Calculated properties

tetragonal Mn-Fe-Pd compound MnFe2Pd3 (space group P4/mmm, tetragonal), under +4.5% shear between [001] and [100]
functional: PBEsol
density of states within about 0.2 eV of the Fermi level: 0.731 states/eV per atom
spin polarisation near the Fermi level: -60.62 %
largest spin moment on one atom: 3.778 μB

ZrSeTe (space group R3m), on the lattice of MoSeTe
functional: r2SCAN
density of states within about 0.2 eV of the Fermi level: 0.812 states/eV per atom
mean Fermi velocity: 3.410 10⁵ m/s

trigonal ruthenium cobalt nickel silicide (RuCoNiSi6) (space group P3m1, trigonal)
functional: LDA
density of states within about 0.2 eV of the Fermi level: 0.371 states/eV per atom

hexagonal copper zinc germanide (Cu6ZnGe) (space group P-6m2, hexagonal), (0001)-plane biaxial strain: +0.8%
functional: LDA
density of states within about 0.2 eV of the Fermi level: 0.304 states/eV per atom

hexagonal Co-Ag compound CoAg (space group P-6m2, hexagonal)
functional: r2SCAN
density of states within about 0.2 eV of the Fermi level: 0.481 states/eV per atom
mean Fermi velocity: 5.658 10⁵ m/s
spin polarisation near the Fermi level: -46.89 %
largest spin moment on one atom: 1.999 μB

trigonal hafnium molybdenum nitride (HfMoN2) (space group P-3m1, trigonal)
functional: PW91
density of states within about 0.2 eV of the Fermi level: 0.289 states/eV per atom

niobium tin sulfide (NbSnS4), nanosheet
functional: PBE
density of states within about 0.2 eV of the Fermi level: 0.453 states/eV per atom

cubic K-Zn-Ga compound KZn2Ga (space group F-43m, cubic)
functional: r2SCAN
density of states within about 0.2 eV of the Fermi level: 0.407 states/eV per atom
mean Fermi velocity: 8.172 10⁵ m/s